compound  space group  system  functional  remark  result
MnFe3SiTe2Cl2  P3m1  elements: metals  r²SCAN  -  lowest antisite pair formation energy 1.19 eV
Zn2Sn3Sb2O13  P-1  (111)-oriented surface  r²SCAN  may be polar  surface energy 1.4 J m-2
Pb2YSbO6  C2/c  -  G0W0 from r²SCAN (with r²SCAN's spin-orbit coupling added)  -  calculated smallest direct gap from G0W0 with spin-orbit coupling 4.12 eV; calculated G0W0+SOC direct–fundamental gap difference 0.01 eV
Ba3Pt7Au8  Cmmm  (110)-oriented surface  r²SCAN  -  surface energy 1.2 J m-2